We ran the Boltzmann equation for a metal (r2SCAN, scaled by Ziman's formula, with PBEsol's spin-orbit correction) on Sc₂SbTe (space group P6₃/mmc) (spin-orbit: if heavy) and found that its phonon-limited resistivity at 77 K by Ziman's formula in r2SCAN, with any correction for spin-orbit coupling is 4.93 μΩ cm.

We ran the Boltzmann equation for a metal (r2SCAN, scaled by Ziman's formula, with PBEsol's spin-orbit correction) on NiAs-type ScTe (spin-orbit: if heavy) and found that its phonon-limited resistivity at 77 K by Ziman's formula in r2SCAN, with any correction for spin-orbit coupling is 7.31 μΩ cm.